Calculated properties

model native oxide of Cu: Cu₂O(100), bridging OH coverage 5.6 per nm², (dimethylamino)trimethylsilane adsorbed, 1.43 nm² supercell
functional: transition-state theory on optB88-vdW//r²SCAN+rVV10
remark: not checked against measurements
Arrhenius desorption activation energy of the intact molecule at 250 °C: 0.95 eV
base-10 logarithm of the rate constant for desorption of the intact molecule in s⁻¹ at 150 °C: 6.4
base-10 logarithm of the rate constant for desorption of the intact molecule in s⁻¹ at 250 °C: 8.6
base-10 logarithm of the rate constant for desorption of the intact molecule in s⁻¹ at 350 °C: 10.1
base-10 logarithm of the rate constant for desorption of the intact molecule in s⁻¹ at 450 °C: 11.1

amorphous In-Ga-Zn-O (In:Ga:Zn = 1:3:2), O atom (bonded to 3 Ga; 2.78 Å from the defect) at an O vacancy holding one H (charge -1; as H on metal; the missing O was bonded to 3 Ga; nearest metals Ga at 1.6 Å, Ga at 1.8 Å, Ga at 2.1 Å, Ga at 3.4 Å and Ga at 3.6 Å)
functional: LAK on r²SCAN geometries
remark: such values missed their lab check; a learned potential made the glass; metals trap two of the electrons, and in HSE06 such forms are almost never as stable as charge +1
¹⁷O quadrupolar coupling constant C_Q: 4.23 MHz

InGaZnO₄ (amorphous), In atom (bonded to 5 O; 3.17 Å from the defect) at an O vacancy (charge 0; the missing O was bonded to 2 In, 1 Ga and 1 Zn; nearest metals In at 2.0 Å, In at 2.1 Å, Ga at 2.4 Å, Zn at 2.4 Å and In at 3.2 Å)
functional: LAK on r²SCAN geometries
remark: such values missed their lab check, which had only other elements; a learned potential made the glass
quadrupole coupling constant C_Q of ¹¹⁵In: -215 MHz

acac adsorbed on Al/Ni-terminated NiAl(110), acac: acetylacetonate
functional: optB88-vdW//rev-vdW-DF2
remark: the same calculation in rev-vdW-DF2 missed its lab check
formation energy referenced to gas-phase CH₄, H₂O and H₂: 3.70 eV